First-principles data

Within HSE06 ΔSCF on r2SCAN+rVV10 geometries, a V atom (in Cl2HOV; bonded to O and 2 Cl, and to 2 O of the surface) of the adsorbed product of the step O-VCl3* + H2O + H2O → O-VCl2(OH)* + HCl + H2O (earlier: VCl4 binds at O-H and loses Cl as HCl) on (101) surface of α-cristobalite SiO$_2$ with a single-silanol density of 4.9 nm⁻² (surface coverage 0.61 nm⁻²) (remark: not checked against measurements; the product may have lower forms; less sure, as electrons probably drifted into a level that the hole pulls down; about the mean of a spin-split line; less sure for a transition metal in a compound) is found to have a V 2p3/2 XPS peak shift on the binding-energy scale (zero at V bonded to O and 3 Cl in gas-phase VOCl$_3$) of -1.69 eV.